An O atom (in C9H17HfN2O3; bonded to 2 O) of the adsorbed product of the step O-Hf(C5H5)(NMe2)2* + O3 → O-Hf(NMe2)2(C5H5O3)* (earlier: HfCp(NMe2)3 binds at O-H and loses NMe2 as HNMe2) on hydroxylated α-cristobalite SiO2(101) (single silanols, 4.9 OH/nm²) (coverage = 0.61/nm2) was studied in r²SCAN ΔSCF on r²SCAN+rVV10 geometries (remark: not checked against measurements; the product may have lower forms), where its initial-state part of the O 1s shift (relative to O bonded to 2 O in gaseous O3) equals -4.87 eV.